Simulation summary

## YPt4In (Cmmm, No. 65)
DFT (r2SCAN) results
shear modulus: 57 GPa
Young's modulus: 155 GPa

## NbMo7Si16 (P4/mmm)
DFT (r2SCAN) results
shear modulus: 184 GPa
Young's modulus: 429 GPa